According to PBE0-D3(BJ)//ωB97X-D3(BJ), the gas-phase dissociation Se(NHMe)(NEtMe) → Se(NHMe) + NEtMe (remark: not checked against measurements) has a bond strength (BDE, 0 K) of 1.74 eV.
At the B2GP-PLYP-D3(BJ)//ωB97X-D3(BJ) level, the gas-phase dissociation P(NEtMe)2(OH) → P(NEtMe)2 + OH (remark: not checked against measurements) shows a bond strength (BDE, 0 K) of 4.09 eV.
At the CCSD(T)//ωB97X-D3(BJ) level, the gas-phase dissociation AsMe2Ph → AsMePh + CH3 (remark: not checked against measurements) shows a bond strength (BDE, 0 K) of 2.66 eV.
At the B2GP-PLYP-D3(BJ)//ωB97X-D3(BJ) level, the gas-phase dissociation CoCp(py) → Co(py) + Cp (py: pyridine) (remark: not checked against measurements) shows a bond strength (BDE, 0 K) of 4.03 eV.
At the CCSD(T)//ωB97X-D3(BJ) level, the gas-phase dissociation MoCl3(NCMe) → MoCl3 + MeCN (NCMe: acetonitrile) (remark: not checked against measurements) shows a bond strength (BDE, 0 K) of 0.75 eV.
According to CCSD(T)//ωB97X-D3(BJ), the dissociation of Ga(SiCl3)Cl2 into Ga(SiCl3)Cl and Cl in the gas phase (remark: not checked against measurements) has a bond strength (BDE, 0 K) of 4.23 eV.
According to ωB97M-V//ωB97X-D3(BJ), the gas-phase dissociation TaCl4(hfac) → TaCl3(hfac) + Cl (hfac: hexafluoroacetylacetonato) (remark: not checked against measurements) has a bond strength (BDE, 0 K) of 3.34 eV.
At the CCSD(T)//ωB97X-D3(BJ) level, the gas-phase dissociation [MgBr2]2 → MgBr2 + MgBr2 (remark: not checked against measurements) shows a bond strength (BDE, 0 K) of 1.66 eV.
According to r2SCAN-D4//ωB97X-D3(BJ), the gas-phase dissociation W(CO)4(thf) → W(CO)3(thf) + CO (thf: tetrahydrofuran) (remark: not checked against measurements) has a bond strength (BDE, 0 K) of 2.10 eV.
At the r2SCAN-D4//ωB97X-D3(BJ) level, the gas-phase dissociation Ti(C5Me5)H3 → Ti(C5Me5)H2 + H (remark: not checked against measurements) shows a bond strength (BDE, 0 K) of 2.56 eV.
At the PBE0-D3(BJ)//ωB97X-D3(BJ) level, the gas-phase dissociation SbCl3(PMe3) → SbCl2(PMe3) + Cl (remark: not checked against measurements) shows a bond strength (BDE, 0 K) of 3.34 eV.
According to B2GP-PLYP-D3(BJ)//ωB97X-D3(BJ), the gas-phase dissociation Ga(OH)(Me-amd)2 → Ga(OH)(Me-amd) + Me-amd (Me-amd: N,N'-dimethylacetamidinato) (remark: not checked against measurements) has a bond strength (BDE, 0 K) of 3.90 eV.